Calculated properties

NaCuZrSe2S (Cmcm) | r2SCAN shifted to the HSE06 gap | refractive index at 589 nm for light polarized along a 3.39 | n (E ∥ b, λ = 589 nm) 2.92 | c-axis refractive index at 589 nm 3.82
TiVCu4Al2 (P4/mmm) | r²SCAN | N_3d(E_F) of Ti in states/(eV·Ti atom) 1.03 | N_3d(E_F) of V in states/(eV·V atom) 1.37 | N_3d(E_F) of Cu in states/(eV·Cu atom) 0.082 | N_3p(E_F) of Al in states/(eV·Al atom) 0.14
Y2Pd12Sn7 (P-3), 119Sn Mössbauer spectrum | r²SCAN | site-averaged isomer shift δ_IS (CaSnO3 or SnO2 reference) 1.68 mm/s
Co6NiPt5 (Immm) | r²SCAN | zz component of the Ni electric-field-gradient tensor in its principal axis system -1.04 ×10²¹ V/m² | nickel electric field gradient (EFG) asymmetry parameter 0.87 | Ni quadrupolar coupling magnitude 4.06 MHz | highest nuclear quadrupole resonance frequency of nickel 2.27 MHz
Y3Ir2Pd (P4/mmm) | r²SCAN | ρλ along the worst axis 18.1 ×10⁻¹⁶ Ω m²
Li3VSe4 (P-43m) | r2SCAN+rVV10 | nearest-neighbour bond length d(V–Se) 2.28 Å | nearest-neighbour bond length d(Li–Se) 2.54 Å
Y12Co6In (Im-3) | r²SCAN | volume 24.3 Å^3/atom
TaCuGe2 (P4/nmm) | r²SCAN | density of states at the Fermi energy 0.24 per eV per atom
Ba6Sb2PBr3 (C2/m) | r2SCAN+rVV10 | 3p-projected electron count per P site in the occupied bands 5.0 | DOS-weighted average of E − E_VBM over occupied P 3p states -0.68 eV | 4p-projected electron count per Br site in the occupied bands 5.8 | DOS-weighted average of E − E_VBM over occupied Br 4p states -4.34 eV
W4Mo5Cr (P4/mmm) | r²SCAN | C11 512 GPa | C12 177 GPa | C13 180 GPa | C33 514 GPa | C44 113 GPa | C66 120 GPa
Pd5PbSb (P4/mmm) | r²SCAN | ρλ along the worst axis 17.1 ×10⁻¹⁶ Ω m²
NaZn(CO3)(OH) (Pc) | r²SCAN | electron effective mass at 30° from [10−1] 0.48 m_e | effective electron mass in the b direction 0.54 m_e | electron effective mass at 20° from [101] 0.58 m_e
CuF3 (P6_322) | r²SCAN | band-gap shift per unit pressure 11.6 meV/GPa | computed dE_g/d ln V -1.09 eV | computed direct-gap volume deformation potential a_V -0.94 eV | logarithmic volume derivative of the magnetic moment -0.19 | bulk modulus of elasticity 94.0 GPa
FeNi6Pt (P4/mmm) | r²SCAN | magnetic moment at the Fe site 3.17 μ_B | magnetic moment at the Pt site 0.27 μ_B
C7H3NO4Pb (P2_1/c) | r2SCAN+rVV10 | zz component of the Pb electric-field-gradient tensor in its principal axis system -22.3 ×10²¹ V/m² | lead electric field gradient (EFG) asymmetry parameter 0.46 | zz component of the N electric-field-gradient tensor in its principal axis system -7.69 ×10²¹ V/m² | nitrogen electric field gradient (EFG) asymmetry parameter 0.24 | N quadrupolar coupling magnitude 3.80 MHz | highest nuclear quadrupole resonance frequency of nitrogen 3.08 MHz
Li4Dy3TmS8 (R-3m) | r²SCAN | nearest-neighbour bond length d(Tm–S) 2.70 Å | nearest-neighbour bond length d(Dy–S) 2.72 Å | nearest-neighbour bond length d(Li–S) 2.72 Å
C8H13NO5S (Cmc2_1) | r2SCAN+rVV10 | band-gap shift per unit pressure -113 meV/GPa | computed dE_g/d ln V 1.50 eV | computed direct-gap volume deformation potential a_V 1.27 eV | bulk modulus of elasticity 13.3 GPa
AcMg2In2 (I4/mmm) | r²SCAN | computed band gap with SOC 0.00 eV
La2PtSn (Amm2) | r²SCAN | N_5d(E_F) of La in states/(eV·La atom) 0.33 | N_4f(E_F) of La in states/(eV·La atom) 0.052 | N_5d(E_F) of Pt in states/(eV·Pt atom) 0.10 | N_5s(E_F) of Sn in states/(eV·Sn atom) 0.016 | N_5p(E_F) of Sn in states/(eV·Sn atom) 0.46
TiO2-II (Pbcn) | r²SCAN | energy spacing of the two uppermost valence bands 0.00 eV
NaLiInBr3 (P2_1/m) | r2SCAN+rVV10 | energy above the convex hull 51 meV/atom | cohesion energy 3.02 eV per atom | density 3.66 g/cm³
CaCrSi2O6 (Pbca) | r2SCAN+U | largest sphere-integrated spin magnetic moment 3.09 μ_B | relative energy of the lowest-lying non-altermagnetic spin structure (lowest altermagnet taken as zero) -0.4 meV per magnetic atom
KPbLaBr6 (P-31c) | r2SCAN+rVV10 | electron effective mass m_n* (density of states) 35 m_e | effective conduction band density of states (300 K) 5.2e+21 cm⁻³ | energy of the next conduction band above the lowest one 0.00 eV | m_h 9.1 m_e | valence band DOS mass 13 m_e | VB effective density of states at room temperature 1.1e+21 cm⁻³
KYbAsO4 (R-3) | r²SCAN | heat of formation -2.21 eV per atom